Simulation summary

Crystal, Case, Theory, Remark, Harmonic wavenumber of the guest with the glass held still (highest mode) [cm-1], Harmonic wavenumber of the guest with the glass held still (2nd highest mode) [cm-1], Harmonic wavenumber of the guest with the glass held still (3rd highest mode) [cm-1], Harmonic wavenumber of the guest with the glass held still (4th highest mode) [cm-1], Harmonic wavenumber of the guest with the glass held still (5th highest mode) [cm-1], Harmonic wavenumber of the guest with the glass held still (6th highest mode) [cm-1]
glassy SnO2, "one H2O molecule, at one cell's lowest site, centred 1.72 Å from the nearest atom of the undisturbed glass, closest contact H to O 1.38 Å, at rest", r²SCAN+rVV10, "a learned potential made the glass; bonds of the glass change; for the intact gas, which may also react with the glass", 3380, 1840, 1590, 1170, 930, 820